{"compound": "Si(100)-(2×1), with one Br on each dimer atom", "system": "one impact of a neutral 25 eV Ne atom, incident along the normal, aimed at a point 0.1 Å from the highest Si atom, on a line that passes 0.77 Å from Br 2.1 Å above the top and 0.10 Å from Si at the top, slab at 0 K", "method": "RPBE on r2SCAN geometries", "remark": "not checked against measurements; one trajectory, not a mean", "total-energy difference, final state (relaxed slab, departed species at rest) minus initial state (undisturbed slab, free projectile) [eV]": 3.21}